Simulation summary

AlMg4 (011) (#71), terminated by Mg over Mg and Al
functional: DFT-r2SCAN
E_vac − E_F: 3.52 eV

Pd5AlGe (P4/mmm), (100) surface, ending in half a plane of Pd2Al over Pd3Ge
functional: DFT-r2SCAN
outward shift δz of outer Pd atoms with respect to mid-slab: -0.11 Å
outward shift δz of outer Al atoms with respect to mid-slab: -0.50 Å

C12H12CaN2O8 (P21/c), self-trapped hole
functional: r2SCAN+rVV10
self-trapping energy E_ST: 0.61 eV
E_t − E_v: 1.77 eV
lattice distortion energy: 1.16 eV

CdRbI2Cl (#11)
functional: r2SCAN+rVV10
cell volume per atom: 37.9 Å³ per atom

calcium hydroxychloride (Ca(OH)Cl) (#186), H_i
functional: r2SCAN with HSE06 band edges
emission FWHM at 300 K for hole capture in charge state -1: 0.79 eV

LaPdAl4 (Cmcm), (001) surface, ending in half a plane of Al over Al and LaPdAl
functional: DFT-r2SCAN
E_vac − E_F: 4.02 eV

sulvanite-type copper vanadium telluride, H_i
functional: r2SCAN+rVV10 with HSE06 band edges
(+1/0) donor level above the valence band: 0.56 eV
(+1/0) donor level below the conduction band: 0.54 eV
(0/-1) acceptor level above the valence band: 0.61 eV
(0/-1) acceptor level below the conduction band: 0.48 eV

ordered GaSb0.125As0.875 (#216), V_Ga^{×}, site 16e at 0.13 0.13 0.13, Ga-rich
functional: DFT-r2SCAN
E_f: 2.84 eV

Ho2Si4CN6 (#14), Zr_Ho, site 4e at 0.16 0.09 0.42
functional: r2SCAN with HSE06 band edges
remark: further charges may be stable; 4f levels left out
(+1/0) donor level above the valence band: 3.28 eV
(+1/0) donor level below the conduction band: 1.14 eV
(0/-1) acceptor level above the valence band: 4.01 eV
(0/-1) acceptor level below the conduction band: 0.42 eV

Al2Ca4Si2O11 (#5), Al_Ca, site 4c at 0.24 0.51 0.22
functional: DFT-HSE06
(+1/0) donor level above the valence band: 5.17 eV
(+1/0) donor level below the conduction band: 1.40 eV
(0/-1) acceptor level above the valence band: 5.21 eV
(0/-1) acceptor level below the conduction band: 1.36 eV

Cu2AgSbS4 (#121), N_S, in the growth that favours it most
functional: r2SCAN with HSE06 band edges
formation energy (E_F = E_g/2): 3.48 eV

CuInSiS4 (I-4), Ni on Cu's site
functional: r2SCAN with HSE06 band edges
emission bandwidth at 300 K for electron capture by a center of charge +1: 0.28 eV

C8H12CuN4O6V2 (#14)
functional: DFT-HSE06
theoretical band gap of the monolayer: 3.51 eV

fluorite-type cobalt disilicide, interstitial F (F_i) diffusion
functional: DFT-r2SCAN
remark: The final single points moved r2SCAN's barrier by -0.30 eV, so it depends on the k-points, or on which electronic state a run finds
three-dimensional migration energy: 1.54 eV

Ag2Al2Te3S (C2), Ag vacancy
functional: r2SCAN+rVV10 with HSE06 band edges
(0/-1) acceptor level above the valence band: 0.07 eV
(0/-1) acceptor level below the conduction band: 2.09 eV

Td-tantalum iridium telluride, dilute solid solution of silicon
functional: r2SCAN+rVV10
remark: it replaces Te
solution energy referenced to the solute chemical potential at saturation: 0.83 eV
volume change of the host lattice: -2.2 Å³ per solute atom